Calculations on orthorhombic Cr2Se2IBr in Pmm2, #25 with r2SCAN+rVV10 shifted to the HSE06 gap yield a refractive index at long wavelengths of 3.04, an electronic permittivity of 9.23, a refractive index at 589 nm of 2.72, a birefringence at long wavelengths of 0.969, a birefringence at 589 nm of 1.338 and an onset of direct absorption at 1 per μm of 1.05 eV. With r2SCAN, we obtain for orthorhombic NbNiGe in Pnma, #62 a quadrupole coupling size (Ni) of 8.12 MHz, a highest NQR line (Ni) of 4.10 MHz, a field gradient Vzz (Ge) of 4.48 ×10²¹ V/m², a field gradient's asymmetry (Ge) of 0.03, a quadrupole coupling size (Ge) of 21.2 MHz and a highest NQR line (Ge) of 3.54 MHz. Calculations on monoclinic KLaTiS4 in P21/m, #11 with HSE06 yield a computed least direct gap of 3.10 eV and a computed band gap with spin-orbit coupling of 3.03 eV. With r2SCAN, we obtain for tetragonal Ta2NbMo5 in I4/mmm, #139 a bulk modulus of 246 GPa. Calculations on monoclinic ScZrFeSi2 in C2/m, #12 with r2SCAN yield a bulk modulus of 127 GPa. With r2SCAN, we obtain for monoclinic YMg11Au in C2/m, #12 an absorption of a small sphere in water (400 to 700 nm) of 11 μm²/μm³ and an absorption of a small sphere in water (700 to 1350 nm) of 3.1 μm²/μm³. With r2SCAN+rVV10, we obtain for monoclinic C8H12BrN3O3S in P21, #4 a shear modulus of 6.4 GPa, a Young's modulus of 17.1 GPa, a Poisson ratio of 0.34, a density of 1.90 g/cm³, a hydrostatic bulk modulus of 16.5 GPa and a universal anisotropy index of 1.2. Calculations on orthorhombic Ca2GeS3 in Immm, #71 with r2SCAN + SOC yield a valence spin splitting of 0.00 meV, a valence spin splitting coefficient α of 0.00 eV Å, a conduction spin splitting of 0.00 meV and a conduction spin splitting coefficient α of 0.00 eV Å.